clean TiN(100) surface, inhibitor layer of iodoethane (bound by EtI → C2H5* + I*), supercell area of 1.78 nm² | r2SCAN+rVV10 (remark: this method missed its lab check on layers' densities and losses; its electronic state is in doubt) | incremental reaction energy per molecule from 0 to 0.6 molecules per nm² -2.29 eV
clean Cu(111), reaction HfCp(NMe2)3 → C11H22HfN3* + H* (by C-H scission; HfCp(NMe2)3 = (cyclopentadienyl)tris(dimethylamido)hafnium) at a full inhibitor layer of thiophene (bound by thiophene → C4H3S* + ½ H2; 4.7 per nm²), supercell area 1.48 nm², p_gas = 10 Pa | transition-state theory on r2SCAN+rVV10 (remark: not checked against measurements; a product has no bond to the surface, and might desorb; with estimated vibrations) | log10(k_−1/s⁻¹) for the reverse step at 250 °C 6.5
pristine amorphous HfO2, tricarbonyl(trimethylenemethane)ruthenium adsorbed on a full inhibitor layer of (dimethylamino)trimethylsilane (bound by SiMe3(NMe2) → SiC3H9* + C2H6N*; 0.8 per nm²), supercell area of 1.19 nm² | r2SCAN+rVV10 (remark: one patch of a glass that a learned potential made) | closest O···Hf contact, O of the molecule to Hf of the surface 2.37 Å | Δz of the precursor's Ru from the undisturbed layer's top heavy atom, positive above it -0.4 Å | Bader net charge of the adsorbate -0.02 e
amorphous SiO2 with 4.1×10¹⁴ OH/cm², reaction Ru(tmm)(CO)3 → Ru(tmm)(CO)2* + CO (Ru(tmm)(CO)3 = tricarbonyl(trimethylenemethane)ruthenium) at a full inhibitor layer of phenylphosphonic acid (bound by PhPO3H2 + OH* → PC6H6O3* + H2O; 3.4 per nm²), less one molecule per cell,, supercell area of 1.45 nm² | rev-vdW-DF2//r2SCAN+rVV10 (remark: not checked against measurements; one patch of a glass that a learned potential made; the slab has a lower form) | reaction energy to the adsorbed products, relative to the separated reactants 2.16 eV
amorphous Al2O3 surface with 7.2 F atoms per nm², reaction Ru(EtCp)2 → Ru(EtCp)* + EtCp* (Ru(EtCp)2 = bis(ethylcyclopentadienyl)ruthenium), supercell area of 1.11 nm² | r2SCAN+rVV10 (remark: an unconfirmed saddle; crowded by its periodic images; one patch of a glass that a learned potential made; the saddle may be that of another motion; the slab has a lower form) | transition-state Bader charge of the reacting Al atom 2.56 e | transition-state Bader charge of the reacting F atom -0.89 e | transition-state Bader charge of the reacting Ru atom 0.77 e
wurtzite CoO(0001) with 5.7 bridging OH per nm² (a model of native cobalt oxide), full inhibitor layer of trimethoxy(propyl)silane (bound by Si(nPr)(OMe)3 + H* → SiC5H13O2* + CH4O), A = 1.40 nm², θ = 2.8 molecules nm⁻² | r2SCAN+rVV10 (remark: this method missed its lab check on layers' densities and losses) | mean energy of reaction per molecule -1.00 eV
bare W(110), reaction [C4H9S]* + WOCl4 → Cl* + [C4H9S]WOCl3 at a full inhibitor layer of butanethiol (bound by BuSH → C4H9S* + ½ H2; 6.1 per nm²), 1.48 nm² cell | rev-vdW-DF2//r2SCAN+rVV10 (remark: not checked against measurements; from a constrained structure, not a true saddle; the top may be a constrained point on the way into the layer) | ETS relative to the separated reactants 3.21 eV
native oxide of tungsten, modeled as amorphous WO3 with 4.1 OH per nm², reaction C4H10O3P* + H2O → BuPO3H2 + OH* at a full inhibitor layer of butylphosphonic acid (bound by BuPO3H2 + OH* → PC4H10O3* + H2O; 1.4 per nm²), supercell area 1.46 nm², p_gas = 10 Pa | transition-state theory on rev-vdW-DF2//r2SCAN+rVV10 (remark: r2SCAN+rVV10 missed its lab check on layers' densities and losses; one patch of a glass that a learned potential made; with estimated vibrations) | Arrhenius-form activation energy for release of the gaseous product from the surface at 250 °C 1.14 eV | base-10 logarithm of the product desorption rate constant in s⁻¹ at 250 °C 8.4
bare Ru(0001), hydridodimethylaluminium adsorbed, 1.01 nm² cell | rev-vdW-DF2//r2SCAN+rVV10 (remark: this method missed its lab check on desorption) | energy change on adsorption of the intact molecule (negative if bound) -2.50 eV
amorphous Si3N4 with 4.3 NH2 and 4.3 NH per nm², Mo(CO)6 adsorbed on a full inhibitor layer of octylphosphonic acid (bound by OctPO3H2 + NH2* → PC8H18O3* + NH3; 4.3 per nm²), 1.16 nm² cell, gas at 10 Pa | transition-state theory on optB88-vdW//r2SCAN+rVV10 (remark: not checked against measurements; one patch of a glass that a learned potential made; the slab has a lower form; with estimated vibrations) | lg θeq for molecular adsorption at 250 °C, with no reactions considered -7.3
amorphous TiO2 (4.1 OH/nm²) after O-H* + RuCpEt(CO)2 → O-Ru(C5H5)(CO)2* + C2H6, reaction Ru(C5H5)(CO)2* + H2 → RuH(CO)2* + CpH, supercell area 1.46 nm², p_gas = 10 Pa | transition-state theory on ωB97M-V//r2SCAN+rVV10 (remark: not checked against measurements; one patch of a glass that a learned potential made; with estimated vibrations) | log10 of the first-order rate constant for reaction of the adsorbed species, in s⁻¹, at 250 °C -14.7
bare Pt(111), reaction Ru(acac)2(CO)2 → Ru(acac)2(CO)* + CO* (Ru(acac)2(CO)2 = bis(acetylacetonato)dicarbonylruthenium), 1.67 nm² cell | rev-vdW-DF2//r2SCAN+rVV10 (remark: not checked against measurements; its electronic state is in doubt) | reaction energy to the adsorbed products, relative to the separated reactants -2.71 eV